NbWMo$_{2}$S$_{8}$ [P1, #1], P on the S site (site 5 of 8), 1/24 substitution by PET-MAD-S 1.6 (machine-learned potential) (remark: doubtful: it includes the strain energy of another functional's geometry) -> substitution energy E$_{sub}$ 1.51 eV